First-principles data

amorphous gallium-zinc oxide (1:1 Ga:Zn), 10 non-hydroxyl O atoms (those within 4 Å of the defect) at interstitial H (charge -1; as a hydroxyl; nearest metals Zn at 2.5 Å, Zn at 2.6 Å, Zn at 3.0 Å, Ga at 3.0 Å and Zn at 3.2 Å)
functional: r2SCAN meta-GGA
remark: not checked against measurements; a learned potential made the glass; metals trap two of the electrons; without the cell's charged background, about 0.2 eV higher per unit of positive charge
mean initial-state O 1s core-level shift (CLS) in binding energy vs. the same atoms without the defect: -0.07 eV

amorphous In-Ga-Zn oxide (In:Ga:Zn = 2:1:3), 12 O atoms (those within 4 Å of the defect) at an O vacancy holding one H (charge +1; as H on metal; the missing O was bonded to 3 In and 1 Zn; nearest metals In at 2.0 Å, Zn at 2.3 Å, In at 2.4 Å, In at 2.5 Å and Zn at 2.8 Å)
functional: r2SCAN meta-GGA
remark: not checked against measurements; a learned potential made the glass; without the cell's charged background, about 0.2 eV higher per unit of positive charge
mean initial-state O 1s core-level shift (CLS) in binding energy vs. the same atoms without the defect: 0.15 eV

amorphous indium-gallium oxide (1:5 In:Ga), 12 non-hydroxyl O atoms (those within 4 Å of the defect) at interstitial H (charge +1; as a hydroxyl; nearest metals Ga at 2.3 Å, In at 2.4 Å, Ga at 2.5 Å, In at 2.7 Å and Ga at 2.8 Å)
functional: r2SCAN meta-GGA
remark: not checked against measurements; a learned potential made the glass; without the cell's charged background, about 0.2 eV higher per unit of positive charge
mean initial-state O 1s core-level shift (CLS) in binding energy vs. the same atoms without the defect: 0.17 eV

amorphous indium-zinc oxide (5:1 In:Zn), 13 non-hydroxyl O atoms (those within 4 Å of the defect) at interstitial H (charge -1; as a hydroxyl; nearest metals Zn at 2.4 Å, Zn at 2.4 Å, Zn at 2.5 Å, In at 2.5 Å and In at 3.1 Å)
functional: r2SCAN meta-GGA
remark: not checked against measurements; a learned potential made the glass; metals trap two of the electrons, and in HSE06 such forms are almost never as stable as charge +1; includes a lasting rearrangement of the glass; without the cell's charged background, about 0.2 eV higher per unit of positive charge
mean initial-state O 1s core-level shift (CLS) in binding energy vs. the same atoms without the defect: -0.16 eV